PBEsol gives orthorhombic Al₄YZn (Immm, no. 71) an average volume per atom of 18 Å³/atom.
WC gives tetragonal HfMo₂Nb (P4/mmm, no. 123) an average volume per atom of 17 Å³/atom.